Calculated properties

r2SCAN meta-GGA predicts that rhombohedral Mg6 Zn7 (space group #166) has a mean Bader charge on zinc atoms of -0.98 e.
r2SCAN meta-GGA gives monoclinic Ag2 Au4 Zn3 (space group #12) an elastic stiffness constant C44 of 52.6 GPa, an elastic stiffness constant C55 of 28.5 GPa, an elastic stiffness constant C66 of 35.5 GPa, an elastic stiffness constant C15 of 10.3 GPa, an elastic stiffness constant C25 of 10.7 GPa and an elastic stiffness constant C35 of -17.4 GPa.